Calculated properties

At the SevenNet-l3i5 (machine-learned potential) level, Ti₃VCN₃ (P4mm, no. 99) shows a bulk modulus of 281 GPa. According to GGA-PBEsol, Sr₂SO (P4/mmm, no. 123) has a bulk modulus of 64 GPa. At the PET-OMAD-S (machine-learned potential) level, WVN₂ (P6̄m2, no. 187) shows a bulk modulus of 337 GPa. According to r²SCAN, RuIr (P4/mmm, no. 123) (lattice parameters set to NbIr values) has a bulk modulus of 168 GPa.